Computed values

According to r²SCAN+U, monoclinic Li2NiFe3F12 in P2 has a ΔE vs. competing phases of 26 meV atom⁻¹.
According to r²SCAN+rVV10, tetragonal Zn3SiSb2Te2 in P-4m2 has a ΔE vs. competing phases of 43 meV atom⁻¹.
According to r2SCAN, cubic CsTaF6 in Fm-3m has a ΔE vs. competing phases of 34 meV atom⁻¹.
According to r2SCAN, tetragonal Li2MgGeS4 in I-4 has a ΔE vs. competing phases of 7 meV atom⁻¹.
According to r2SCAN, NaTaSe2 in P63/mmc has a ΔE vs. competing phases of -5 meV atom⁻¹.
According to r²SCAN+rVV10, RbGaSb2 in Cc has a ΔE vs. competing phases of -10 meV atom⁻¹.
According to r²SCAN+D4, orthorhombic PCl5 in Cmm2 has a ΔE vs. competing phases of 23 meV atom⁻¹.
According to r2SCAN, monoclinic KIrCl4F2 in C2/c has a ΔE vs. competing phases of 16 meV atom⁻¹.